Simulation summary

| crystal | space group | functional | shear modulus [GPa] | Young's modulus [GPa] |
|---|---|---|---|---|
| Li2PdPtIn | R3m | DFT (r2SCAN) | 21 | 58 |
| HfPd3K2Se6 | R-3m | DFT (r2SCAN) | 12 | 31 |
| TiGaGdO5 | Pbam | r2SCAN+U | 87 | 224 |
| ordered Zr0.5Ti0.5Ge | Pmn21 | r2SCAN+rVV10 | 78 | 198 |
| GdGe39SbTe8Se31 | P1 | DFT (r2SCAN) | 12 | 28 |
| Zr5In4 | I4/mmm | DFT (r2SCAN) | 46 | 119 |
| AlTaIr2 | I4/mmm | DFT-LDA | 103 | 277 |
| ZrSeS | F-43m | r2SCAN+rVV10 | 28 | 70 |
| V2HfO6 | C2/m | r2SCAN+U+rVV10 | 42 | 102 |
| AlMgNaH6 | P321 | DFT (r2SCAN) | 28 | 69 |
| TiGe | Pnma | DFT (PBEsol) | 81 | 203 |
| Be2BaAs2 | P-3m1 | r2SCAN+rVV10 | 41 | 103 |
| Na7EuBe8SiO32As7 | C2 | DFT (r2SCAN) | 40 | 101 |
| BeZnS2 | Pmn21 | DFT (r2SCAN) | 48 | 121 |
| In3SbTe2 | P-3m1 | DFT (r2SCAN) | 26 | 66 |
| Bi7Y8Te9 | P-4m2 | DFT (r2SCAN) | 32 | 81 |